Computed values

We ran PBEsol+D3 on a neutral Al-on-As antisite (next to 1 Al and 3 B) in GaAl2BAs4 (R3m) (32-atom cell) (remark: doubtful: the moment doesn't fit the electron count, so bands are partly filled on this k-mesh) and found that its calculated energy gap between occupied and unoccupied states is 0.000 eV.
We ran DFT-LDA on a neutral Cd self-interstitial in ordered Cd0.75Zn0.25S0.125Se0.875 (P3m1) (48 atoms per supercell) and found that its calculated energy gap between occupied and unoccupied states is 0.000 eV.
When YSc4AlN6 (P3m1) is calculated with DFT (PBEsol), the calculated energy gap between occupied and unoccupied states is 0.000 eV.
When a substitutional Ru impurity at the Sr site in tetragonal SrTiO3 (I4/mcm) (site fraction 1/8) is calculated with HSE06 hybrid DFT, the calculated energy gap between occupied and unoccupied states is 2.219 eV, the total spin magnetic moment of the cell is 4 Bohr magnetons and the highest spin magnetic moment among all atomic sites is 3.113 Bohr magnetons.
When a substitutional Cl impurity at the O site in scrutinyite (PbO2) (site fraction 1/16) is calculated with HSE06 hybrid DFT, the calculated energy gap between occupied and unoccupied states is 0.000 eV.
When a neutral vacancy on the Ga sublattice (site 1 of 5) in Ga5AlAs2Sb4 (Pm) (24 atoms per supercell) is calculated with MS1, the calculated energy gap between occupied and unoccupied states is 0.000 eV.
We ran DFT-LDA on a neutral Rh self-interstitial in CsRhSe2 (cesium rhodium selenide) (P-3m1) (36 atoms per supercell) and found that its calculated energy gap between occupied and unoccupied states is 0.000 eV.
We ran r2SCAN meta-GGA on a substitutional C impurity at the P site in In6PAs2Sb3 (P3m1) (site fraction 1/4) and found that its calculated energy gap between occupied and unoccupied states is 0.000 eV.
When a substitutional Bi impurity at the Ti site (site 1 of 2) in hexagonal BaTiO3 (P6_3/mmc) (site fraction 1/6) is calculated with HISS, the calculated energy gap between occupied and unoccupied states is 1.105 eV, the total spin magnetic moment of the cell is 1 Bohr magnetons and the highest spin magnetic moment among all atomic sites is 0.201 Bohr magnetons.
We ran DFT (PBEsol) on Cd2HgSeTe2 (Cmc2_1) and found that its calculated energy gap between occupied and unoccupied states is 0.132 eV.
When As substituting for Ge in Y8CGe3Te4 (R-3m) (1 in 6) is calculated with DFT (PBEsol), the calculated energy gap between occupied and unoccupied states is 0.000 eV.
We ran PBE0 on a neutral interstitial H atom in Ga3NPAs (P3m1) (48 atoms per supercell) and found that its calculated energy gap between occupied and unoccupied states is 0.000 eV.
We ran optB88-vdW on a neutral Ga vacancy (site 8 of 8) in In2Ga8P5Sb5 (Cm) (40-atom cell) and found that its calculated energy gap between occupied and unoccupied states is 0.000 eV.
We ran r2SCAN+rVV10 on a neutral S self-interstitial in ordered W0.75Mo0.25S1.25Te0.75 (Pm) (24 atoms per supercell) and found that its calculated energy gap between occupied and unoccupied states is 0.145 eV.
When Ba substituting for Rb in Rb2K2CdP2 (R-3m) (1 in 8) is calculated with r2SCAN meta-GGA, the calculated energy gap between occupied and unoccupied states is 0.000 eV.
When Al substituting for Ge (6-fold site) in Cs2Ge3Te5 (C2/m) (1 in 9) is calculated with DFT-LDA, the calculated energy gap between occupied and unoccupied states is 0.000 eV.
When Pb7HgTe8 (lead mercury telluride) (Pmmm) is calculated with DFT-LDA, the calculated energy gap between occupied and unoccupied states is 0.000 eV.
We ran TM on Ga substituting for Ge (site 6 of 8) in SnGe8Si3 (P1) (1 in 16) and found that its calculated energy gap between occupied and unoccupied states is 0.000 eV.
When a substitutional Ni impurity at the S site (site 2 of 3) in TiS3 (titanium sulfide) (P2_1/m) (dopant: Ni, 16.7%) is calculated with vdW-DF-cx, the calculated energy gap between occupied and unoccupied states is 0.000 eV.
We ran DD-RSH-CAM on Cd substituting for Ag in CsAgTeS3 (P21/c) (1 in 4) and found that its calculated energy gap between occupied and unoccupied states is 0.000 eV and its highest spin magnetic moment among all atomic sites is 0.154 Bohr magnetons.
We ran HSE06 hybrid DFT on Cl substituting for Te in AgSbTe2 (Fd-3m) (12.5% Cl) and found that its calculated energy gap between occupied and unoccupied states is 0.000 eV.
We ran HSE06 hybrid DFT on a neutral vacancy on the Sb sublattice (site 3 of 4) in In3Ga4Sb7 (indium gallium antimonide) (I-4m2) (28 atoms per supercell) and found that its calculated energy gap between occupied and unoccupied states is 0.000 eV.
We ran r2SCAN+D3(BJ)-ATM on a neutral interstitial H atom in NbVI6 (niobium vanadium iodide) (P-31m) (24 atoms per supercell) and found that its calculated energy gap between occupied and unoccupied states is 0.104 eV.
When Ti2Sn2SSe7 (P3m1) is calculated with r2SCAN+D3(BJ), the calculated energy gap between occupied and unoccupied states is 0.188 eV.